DFT results

compound, space group, system, method, transition level above valence band (-1/-3) [eV], transition level below conduction band (-1/-3) [eV]
InScY2S6, "R3, rhombohedral", vacant In site (VIn), hybrid DFT (HSE06), 1.36, 1.29